Calculated properties

| Formula | System | Functional | Remark | Result |
|---|---|---|---|---|
| a-HfO<sub>2</sub> with a surface OH coverage of 6.7 per nm² | reaction O-H* + SiMe3(OMe) → O-SiMe3* + MeOH (SiMe3(OMe) = methoxytrimethylsilane), 1.19 nm² cell, gas at 10 Pa | transition-state theory on r2SCAN+rVV10 | not checked against measurements; one patch of a glass that a learned potential made | Arrhenius-form activation energy for release of the gaseous product from the surface at 250 °C 0.69 eV; log10 of the frequency factor for desorption of the gaseous product in s⁻¹ at 250 °C 18.3; common logarithm of k<sub>des</sub> in s⁻¹ for the volatile product at 250 °C 11.6 |
| a-TiO<sub>2</sub> with a surface OH coverage of 4.1 per nm² | reaction O-H* + Ru(EtCp)(dmpd) → O-Ru(EtCp)* + Hdmpd (Ru(EtCp)(dmpd) = (2,4-dimethylpentadienyl)(ethylcyclopentadienyl)ruthenium), 1.46 nm² cell, gas at 10 Pa | transition-state theory on HSE06-D3(BJ)//r2SCAN+rVV10 | not checked against measurements; one patch of a glass that a learned potential made | Arrhenius-form activation energy for release of the gaseous product from the surface at 250 °C 1.72 eV; common logarithm of k<sub>des</sub> in s⁻¹ for the volatile product at 250 °C 3.8 |
| a-SiO<sub>2</sub> with a surface OH coverage of 4.1 per nm² | reaction [C4H10O3P]* + Mo(cht)(CO)3 → [C4H10O3P]Mo(cht)(CO)2* + CO (Mo(cht)(CO)3 = tricarbonyl(cycloheptatriene)molybdenum) at a full inhibitor layer of butylphosphonic acid (bound by BuPO3H2 + OH* → PC4H10O3* + H2O; 3.4 per nm²), 1.45 nm² cell, gas at 10 Pa | transition-state theory on rev-vdW-DF2//r2SCAN+rVV10 | not checked against measurements; one patch of a glass that a learned potential made; the separated products may be too high; the slab has a lower form; with estimated vibrations | Arrhenius-form activation energy for release of the gaseous product from the surface at 250 °C 0.66 eV; common logarithm of k<sub>des</sub> in s⁻¹ for the volatile product at 250 °C 8.7 |
| non-crystalline Si<sub>3</sub>N<sub>4</sub> with 4.3 surface NH<sub>2</sub> and 4.3 surface NH per square nanometer | reaction [C2H4S2]H* + HfCl4 → [C2H4S2]HfCl3* + HCl at a full inhibitor layer of 1,2-ethanedithiol (bound by ethanedithiol + NH2* → C2H5S2* + NH3; 3.4 per nm²), less one molecule per cell,, 1.16 nm² cell, gas at 10 Pa | transition-state theory on optB88-vdW//r2SCAN+rVV10 | not checked against measurements; its edge-sharing tetrahedra may be unusually reactive; one patch of a glass that a learned potential made; the reference layer relaxed to a lower form; the slab has a lower form; with estimated vibrations | Arrhenius-form activation energy for release of the gaseous product from the surface at 250 °C 0.51 eV; common logarithm of k<sub>des</sub> in s⁻¹ for the volatile product at 250 °C 10.9 |
| amorphous Al2O3 with 7.2 OH per nm² | reaction [C6H6N]* + Mo(C6H6)2 → [C6H6N]Mo(C6H6)* + C6H6 at a full inhibitor layer of aniline (bound by aniline + OH* → C6H6N* + H2O; 4.5 per nm²), 1.11 nm² cell, gas at 10 Pa | transition-state theory on r2SCAN+rVV10 | not checked against measurements; one patch of a glass that a learned potential made; the slab has a lower form; with estimated vibrations | Arrhenius-form activation energy for release of the gaseous product from the surface at 250 °C 0.22 eV; log10 of the frequency factor for desorption of the gaseous product in s⁻¹ at 250 °C 15.1; common logarithm of k<sub>des</sub> in s⁻¹ for the volatile product at 250 °C 13.0 |
| TiN(111) covered by a complete O layer continuing the N sublattice, with H on one third of the O atoms | reaction O-H* + MoCl5 → O-MoCl4* + HCl at a full inhibitor layer of trimethoxy(propyl)silane (bound by Si(nPr)(OMe)3 + H* → SiC5H13O2* + CH4O; 1.8 per nm²), 1.62 nm² cell, gas at 10 Pa | transition-state theory on rev-vdW-DF2//r2SCAN+rVV10 | not checked against measurements; each molecule is taken to wait as the bound ion; with estimated vibrations | Arrhenius-form activation energy for release of the gaseous product from the surface at 400 °C 0.25 eV; common logarithm of k<sub>des</sub> in s⁻¹ for the volatile product at 400 °C 12.7 |
| Si(100) (2×1) reconstructed surface with every dimer atom capped by one H | reaction Mo(CO)6 → Mo(CO)5* + CO, 1.18 nm² cell, gas at 10 Pa | transition-state theory on ωB97M-V//r2SCAN+rVV10 | not checked against measurements | Arrhenius-form activation energy for release of the gaseous product from the surface at 250 °C 0.15 eV; common logarithm of k<sub>des</sub> in s⁻¹ for the volatile product at 250 °C 12.5 |
| bare Cu(111) | reaction [C2H5O]* + Hf(MeCp)2Me(OMe) → Me* + [C2H5O]Hf(MeCp)2(OMe) (Hf(MeCp)2Me(OMe) = methoxo(methyl)bis(methylcyclopentadienyl)hafnium) at a full inhibitor layer of ethanol (bound by EtOH → C2H5O* + ½ H2; 4.7 per nm²), 1.48 nm² cell, gas at 10 Pa | transition-state theory on rev-vdW-DF2//r2SCAN+rVV10 | not checked against measurements; the separated products may be too high; with estimated vibrations | Arrhenius-form activation energy for release of the gaseous product from the surface at 250 °C 0.65 eV; common logarithm of k<sub>des</sub> in s⁻¹ for the volatile product at 250 °C 12.6 |
| amorphous Si<sub>2</sub>N<sub>2</sub>O surface terminated with 1.7 NH<sub>2</sub>, 3.4 OH and 3.4 NH groups per nm² | reaction N-H* + PCl3 → N-PCl2* + HCl, 1.18 nm² cell, gas at 10 Pa | transition-state theory on HSE06-D3(BJ)//r2SCAN+rVV10 | not checked against measurements; its edge-sharing tetrahedra may be unusually reactive; one patch of a glass that a learned potential made; the adsorbed by-product has given its proton to another atom; the slab has a lower form | Arrhenius-form activation energy for release of the gaseous product from the surface at 250 °C 0.61 eV; common logarithm of k<sub>des</sub> in s⁻¹ for the volatile product at 250 °C 10.6 |
| a-Ta<sub>2</sub>O<sub>5</sub> with a surface OH coverage of 4.7 per nm² | reaction O-H* + MoF6 → O-MoF5* + HF, 1.27 nm² cell, gas at 10 Pa | transition-state theory on ωB97M-V//r2SCAN+rVV10 | not checked against measurements; one patch of a glass that a learned potential made; other bonds change too; the slab has a lower form | Arrhenius-form activation energy for release of the gaseous product from the surface at 250 °C 0.39 eV; common logarithm of k<sub>des</sub> in s⁻¹ for the volatile product at 250 °C 11.8 |